First-principles data

francium sodium cadmium fluoride (Fr2NaCdF6) in #225 | HSE06 | largest absolute integrated magnetization in any Cd atomic sphere 0.20 μ_B | largest absolute integrated magnetization in any F atomic sphere 0.14 μ_B
barium iron oxide (BaFeO3) in #194 | HSE06 | largest absolute integrated magnetization in any Fe atomic sphere 3.77 μ_B